First-principles data

We ran r2SCAN meta-GGA on N on O's site next to Sn on Ga's site in InGaZnO4 [P2/m] (Ga and Zn ordered in rows, charge 0, on the O site with 2 Ga at 1.88 to 2.15 Å and 2 Zn at 1.97 Å, atom: Ga with 1 N at 1.88 Å and 3 O at 1.90 to 1.91 Å, 1.9 Å from the defect) and found that its Bader charge of Ga (ground state) is 1.83 e and its change in the Bader charge of Ga (from the perfect crystal) is -0.10 e.

We ran r2SCAN on r2SCAN+rVV10 geometries on a surface Ga atom (bonded to 4 O; 1.6 Å below the surface's top heavy atom; one of 4 alike) of hydroxylated (010) surface of β-Ga2O3 with OH densities of 5.8 nm⁻² (terminal) and 5.8 nm⁻² (bridging) and found that its Bader charge of Ga (ground state) is 1.89 e, its Bader charge of Ga (with the core hole, counting its charge) is 2.30 e and its range of the initial-state Ga 2p3/2 shifts over the like atoms (highest less lowest) is 0.05 eV.

When Si replacing Ga adjacent to the H interstitial in hexagonal GaN (q = 0) is calculated with r2SCAN meta-GGA, the Bader charge of Ga (mean over 2 atoms 3.4 Å from the defect's centre) is 1.62 e, the Bader charge of Ga (one atom 3.5 Å from the defect's centre) is 1.61 e and the Bader charge of Ga (mean over 3 atoms 4.0 Å from the defect's centre) is 1.61 e.